Calculated properties

Crystal; Space group; System; Method; Result; experiment
Sn₄Se₅S₃; No. 8; atomically thin sheet, 1-layer; LDA; hole mass (harmonic mean over directions) 0.397 m_e; -
SnO; No. 31; atomically thin sheet, 2 ML; rev-vdW-DF2; electron affinity 3.25 eV; SnO (P4/nmm): electron affinity = 3.8 eV (printed film about 4 nm thick, UPS)